Computed values

[HSE06] La2Y3LuO9 [P3m1], neutral O vacancy (site 5 of 9), 45-atom cell, from the pure elements (remark: doubtful: it includes the strain energy of another functional's geometry): defect formation energy = 6.74 eV
[PBEsol] Ca2LaAgF8 [I4/mmm], neutral Ag-on-Ca antisite, 24-atom cell, from the pure elements: defect formation energy = 8.78 eV
[r2SCAN+rVV10] Pd3S4 [Fd-3m], neutral Pd interstitial, 56-atom cell, S-rich (remark: doubtful): defect formation energy = 1.60 eV
[LDA] Ga4B2As5Sb [P3m1], neutral As-site vacancy (site 1 of 5), relative to the pure elements, supercell of 36 atoms (remark: doubtful: it includes the strain energy of another functional's geometry): defect formation energy = 3.57 eV